Simulation summary

Formula & Case & Theory & Formation energy [eV] \\
\hline
Mo₂SSe₂Te & neutral Mo vacancy (next to 2 S, 2 Se and 2 Te) in a sheet, 36-atom cell, chemical potentials of the pure elements & r2SCAN meta-GGA & 5.43 \\